Calculated properties

r²SCAN gives a neutral native Mg interstitial (Mg_i) in SrMg8Zn4 in C2/m (supercell size: 26 atoms) a density of states within about 0.4 eV of the Fermi level of 0.332 states/eV per atom. r2SCAN+SOC predicts that Zr on the Cu site (Zr_Cu) in La2Cu2O5 in Pbam (sublattice concentration 1/8) has a density of states within about 0.4 eV of the Fermi level of 0.205 states/eV per atom. MS0 gives a neutral Ar interstitial in Cu2SiSe3 in Imm2 (30-atom cell) a density of states within about 0.4 eV of the Fermi level of 0.089 states/eV per atom. HLE17 gives Te on the Se site (Te_Se) in TiSnS3Se in Imm2 (sublattice concentration 1/6) a density of states within about 0.4 eV of the Fermi level of 0.187 states/eV per atom.